According to HSE, Sn2MgO3 [Pmn21] has an enthalpy of formation of -1.57 eV per atom.

According to HSE, GaZnMgPN₄ [Pc, no. 7] has an enthalpy of formation of -0.69 eV per atom.

According to r²SCAN, Cr₂InScO₈ [P-3m1, no. 164] (remark: doubtful: two programs disagree under PBEsol) has an enthalpy of formation of -2.09 eV per atom.

According to r2SCAN+D3(BJ), GaAl₄InTe₃Se₃ [Cm, no. 8] has an enthalpy of formation of -0.58 eV per atom.